Computed values

crystal; case; functional; remark; result
amorphous InGaZnO4; 96 O atoms, pristine, quenched model 1; r2SCAN; "not checked against measurements; a learned potential made the glass"; "rms deviation of per-atom initial-state O 1s shifts from their mean 0.37 eV; lowest initial-state O 1s BE shift relative to the site average -0.94 eV; ΔBE_max(O 1s) (initial-state approximation, referenced to the site average) 0.90 eV"
a-InGaZnO (In:Ga:Zn = 4:1:1); 102 O atoms, pristine, quenched model 3; r2SCAN; "not checked against measurements; a learned potential made the glass"; "rms deviation of per-atom initial-state O 1s shifts from their mean 0.31 eV; lowest initial-state O 1s BE shift relative to the site average -0.69 eV; ΔBE_max(O 1s) (initial-state approximation, referenced to the site average) 0.90 eV"
amorphous SiO2 with an amorphous ZrO2 overlayer; mean line of the regular O atoms inside the amorphous ZrO2 in a stack; PBEsol on HSE06 geometries; one small model of the interface; σ of the initial-state O 1s core-level shifts over atoms 0.23 eV
amorphous In-Zn oxide (In:Zn = 1:1); 90 O atoms, defect-free, quenched sample 1; r2SCAN; "not checked against measurements; a learned potential made the glass"; "rms deviation of per-atom initial-state O 1s shifts from their mean 0.28 eV; lowest initial-state O 1s BE shift relative to the site average -0.90 eV; ΔBE_max(O 1s) (initial-state approximation, referenced to the site average) 0.59 eV"
amorphous SiO2 sandwiched between W(110) electrodes with 1.8 additional O atoms/nm²; mean line of the regular O atoms 3 to 5.5 Å from the metal in the amorphous SiO2 in a stack; PBEsol on r²SCAN geometries; "one small model of the interface; the stack has a lower, rebuilt form"; σ of the initial-state O 1s core-level shifts over atoms 0.15 eV
SiO2/Ge(001); mean line of the regular O atoms inside the amorphous SiO2 in a stack; PBEsol on HSE06 geometries; one small model of the interface; σ of the initial-state O 1s core-level shifts over atoms 0.13 eV
a-InGaZnO (In:Ga:Zn = 2:1:1); 99 O atoms, pristine, quenched model 3; r2SCAN; "not checked against measurements; a learned potential made the glass"; "rms deviation of per-atom initial-state O 1s shifts from their mean 0.33 eV; lowest initial-state O 1s BE shift relative to the site average -0.80 eV; ΔBE_max(O 1s) (initial-state approximation, referenced to the site average) 0.96 eV"
a-InGaZnO (In:Ga:Zn = 3:1:2); 96 O atoms, pristine, quenched model 4; r2SCAN; "not checked against measurements; a learned potential made the glass"; "rms deviation of per-atom initial-state O 1s shifts from their mean 0.36 eV; lowest initial-state O 1s BE shift relative to the site average -0.93 eV; ΔBE_max(O 1s) (initial-state approximation, referenced to the site average) 1.11 eV"